DFT results

According to r2SCANh, PbGe2S3 (Immm, no. 71) has a computed lowest direct band-gap energy E_dir of 0.462 eV.

According to PBE, Ti2O3 (R-3m, no. 166) (at 6 GPa) has a computed lowest direct band-gap energy E_dir of 0.473 eV.